First-principles data

Y-doped rocksalt Al₀.₇₅Sc₀.₂₅N with 16.7% of the cation sites substituted, 0 GPa, Al₂₈Sc₁₂Y₈N₄₈ quasirandom supercell, single configuration | DFT-r2SCAN (remark: the same calculation in r2SCAN+rVV10 missed its lab check) | relative energy (wurtzite phase = 0) 190.5 meV per formula unit
Sc-doped rocksalt AlN with 50% of the cation sites substituted, 0 GPa, Al₂₄Sc₂₄N₄₈ quasirandom supercell, single configuration | DFT (LDA) (remark: the same calculation in r2SCAN+rVV10 missed its lab check) | relative energy (wurtzite phase = 0) -204.0 meV per formula unit
rock salt Al0.75Sc0.25N with B on 4.17% of the cation sites, stress-free, one quasi-random Al34Sc12B2N48 cell | DFT-PBEsol (remark: the same calculation in r2SCAN+rVV10 missed its lab check) | relative energy (wurtzite phase = 0) 93.2 meV per formula unit
zinc-blende-type AlN alloyed with Mg and Hf at cation fractions of 16.7% and 16.7%, respectively, 0 GPa, Al₃₂Mg₈Hf₈N₄₈ quasirandom supercell, single configuration | HSE06 on r2SCAN+rVV10 geometries (remark: not checked against measurements) | relative energy (wurtzite phase = 0) 63.6 meV per formula unit